| Compound | Space group | System | Method | Result |
|---|---|---|---|---|
| ScGaN2 (010) surface | Cm | t_film = 5.1 Å | HSE06 | calculated band gap 2.55 eV |
| Zr4InSiC2 | P-6m2 | neutral silicon-on-indium antisite (Si_In), supercell size: 32 atoms | HSE06 | density of states within about 0.4 eV of the Fermi level 0.290 states/eV per atom |
| MgCu2SiSe4 | Pmn21 | palladium incorporated on the copper sublattice (Pd_Cu), 1/8 substitution | PBEsol | net spin moment of the cell 0.923 μB; largest spin moment on one atom 0.290 μB |
| Rh3Cu3S8 | R-3m | - | PET-MAD-S 1.6 (machine-learned potential) | shear modulus (Hill average) 37.64 GPa; Young's modulus (Hill average) 100.9 GPa; elastic constant C11 162.2 GPa; elastic constant C12 82.51 GPa; elastic constant C13 77.34 GPa; elastic constant C33 150.7 GPa |